First-principles data

| Compound | Space group | Case | Method | Remark | Result |
|---|---|---|---|---|---|
| W4Ni9 | R-3m | - | PET-OMat-S (machine-learned potential) | without LO-TO splitting | highest zone-center phonon 421 cm⁻¹ |
| Al3B5N5P3 | Cm | nanosheet, 2 layers thick | LDA | doubtful: the cell may not be fully relaxed | calculated band gap 0.6 eV |
| Sr3Zn3Cd2InGa6 | C2 | - | SOGGA11 | - | density of states within about 0.4 eV of the Fermi level 0.330 states/eV per atom |
| ordered WS1.5Te0.5 | C2/m | - | GLLB-SC | - | electron effective mass 0.58 electron masses |
| In5AlAs2P2Sb2 | Pm | - | SG4 | - | energy of mixing from In5AlP4Sb2 and In5AlAs4Sb2 in the Pm structure 2.296 meV/atom |
| (110)-oriented CaY2Ru surface | P4/mmm | thickness t = 12.0 Å | HISS | - | calculated band gap 0.0 eV |
| (101)-oriented Sc2As surface | P4/nmm | thickness t = 13.9 Å | r2SCAN+SOC | doubtful: it includes the strain energy of another functional's geometry | surface energy 1.7 J/m² |
| ScFe4Al8 | I4/mmm | Ru on the Fe site, site fraction 1/8 | PBEsol | - | density of states within about 0.4 eV of the Fermi level 0.570 states/eV per atom; spin polarisation near the Fermi level -19.08 %; net spin moment of the cell 9.15 μB; largest spin moment on one atom 1.494 μB |